Y3Ni3Ge (C2/m)
functional: r2SCAN
N(E_F): 0.68 per eV per atom

RbAgPuSe2S (P21/m)
functional: r²SCAN+rVV10
N(E_F): 0.24 per eV per atom

YbNi (Pnma)
functional: r2SCAN
N(E_F): 2.07 per eV per atom

spinel Yb2CdSe4
functional: r²SCAN+rVV10
N(E_F): 0.52 per eV per atom

Ti4MoIr5 (P4/mmm)
functional: r2SCAN
N(E_F): 0.82 per eV per atom

Sc11Ir4Ga9 (Cmmm)
functional: r2SCAN
N(E_F): 0.45 per eV per atom

ScMgPd2Al2 (P-3m1)
functional: r2SCAN
N(E_F): 0.47 per eV per atom

RaSrCu3AmO7 (Pmm2)
functional: r²SCAN+U
N(E_F): 0.37 per eV per atom

CsPb(CO3)2 (C2/c)
functional: r2SCAN
N(E_F): 0.24 per eV per atom

SrPdSn4 (Cmcm)
functional: r2SCAN
N(E_F): 0.46 per eV per atom

Cr2FeC (Pnma)
functional: r2SCAN
N(E_F): 0.57 per eV per atom

YbMn2Si2 (I4/mmm)
functional: r2SCAN
N(E_F): 0.56 per eV per atom

LaRu2SbN (Cmcm)
functional: r2SCAN
N(E_F): 0.34 per eV per atom

Zr4InC2 (R-3m)
functional: r2SCAN
N(E_F): 0.31 per eV per atom

Hf2TaGe6 (C222)
functional: r2SCAN
N(E_F): 0.26 per eV per atom

CaCuAl (P-62m)
functional: r2SCAN
N(E_F): 0.47 per eV per atom

τ-boride V2Co21B6
functional: r2SCAN
N(E_F): 0.71 per eV per atom

SrMgPd2Ga2 (P-3m1)
functional: r2SCAN
N(E_F): 0.47 per eV per atom

Y2HfGe2 (P4/mbm)
functional: r2SCAN
N(E_F): 0.61 per eV per atom

ScTaFeRu (P4mm)
functional: r2SCAN
N(E_F): 0.30 per eV per atom

LaSc2ZrO (P4/mmm)
functional: r2SCAN
N(E_F): 1.15 per eV per atom

Pt2Cu3Zn (Cmmm)
functional: r2SCAN
N(E_F): 0.30 per eV per atom

ZrNb (Pmmn)
functional: r2SCAN
N(E_F): 1.30 per eV per atom

La3ZnIn (Cmcm)
functional: r2SCAN
N(E_F): 0.78 per eV per atom

Hf2MoRu (P4/mmm)
functional: r2SCAN
N(E_F): 0.73 per eV per atom

Ni7CuZn4 (P-1)
functional: r2SCAN
N(E_F): 0.72 per eV per atom

MgTi2Pt2CuZn2 (P-4m2)
functional: r2SCAN
N(E_F): 0.54 per eV per atom

Ag2MgAlTe4 (I-4)
functional: r²SCAN+rVV10
N(E_F): 0.86 per eV per atom

BaLa3Se4 (P63/mmc)
functional: r²SCAN+rVV10
N(E_F): 0.54 per eV per atom

La2Cu3Ga (Fmmm)
functional: r2SCAN
N(E_F): 0.87 per eV per atom

Ta6C5 (P3112)
functional: r2SCAN
N(E_F): 0.25 per eV per atom

GeTe2 (Ibam)
functional: r²SCAN+rVV10
N(E_F): 0.13 per eV per atom